First-principles data

aqueous cleavage of the Si-F bond of Si(SiH3)3-F (a cluster model of silicon after a halogen's etch) by water (helped by F⁻), 3 additional explicit H₂O, etchant at 1 mol L⁻¹, associative reaction path
functional: r2SCAN-D4/SMD//B3LYP-D4
remark: this method missed its lab check
Gibbs energy of the reactant complex relative to the separated reactants (25 °C): 25.5 kJ/mol
Gibbs energy of the first transition state relative to the separated reactants (Si-O forms and 2 H transfers, 25 °C): 43.5 kJ/mol
Gibbs energy of the intermediate relative to the separated reactants (adduct, 25 °C): 41.8 kJ/mol
Gibbs energy of the second transition state relative to the separated reactants (Si-F breaks, 25 °C): 50.8 kJ/mol
Gibbs energy of the product complex relative to the separated reactants (25 °C): 13.0 kJ/mol

GaAs in F-43m, in tension along [221], other stresses relaxed
functional: DFT (PBEsol)
true tensile stress (at 15% tensile strain): 12.0 GPa
true tensile stress (at 17.5% tensile strain): 12.6 GPa
true tensile stress (at 20% tensile strain): 12.7 GPa
true tensile stress (at 20.6% tensile strain): 12.6 GPa
true tensile stress (at 21.2% tensile strain): 12.6 GPa
true tensile stress (at 22.5% tensile strain): 12.2 GPa

CH3C(CH2)(CH3)N* → CH3C(CH3)N* + CH2* on Mo(321)
functional: r2SCAN+rVV10//rev-vdW-DF2
remark: the same calculation in rev-vdW-DF2 missed its lab check
activation barrier from the adsorbed reactant: 0.80 eV

the reaction Ir(acac)3* → Ir(acac)2* + acac* on Al/Ir-terminated IrAl(110), acac: acetylacetonate
functional: harmonic transition-state theory on RPBE//rev-vdW-DF2
remark: DFT didn't follow the whole path; the reactant is unbound in this method, so this means little
log10 of the forward rate constant in s⁻¹ (200 °C): 2.0
log10 of the forward rate constant in s⁻¹ (300 °C): 4.0
log10 of the forward rate constant in s⁻¹ (400 °C): 5.4